Calculated properties

crystal & space group & system & method & result \\
\hline
SiO(SO$_3$) & Pnma & (001) face & r2SCAN+rVV10 & ionization energy 7.00 eV \\
ZnMn$_2$WN$_4$ & I$\bar{4}$2m & - & DFT-HSE06 & energy of formation -0.46 eV/atom \\
Ba$_3$AgHBrF$_3$ & Imm2 & - & DFT-r2SCAN & energy of formation -2.60 eV/atom \\
perovskite CaCoH$_3$ & - & - & DFT-r2SCAN & volume 8.9 Å³/atom \\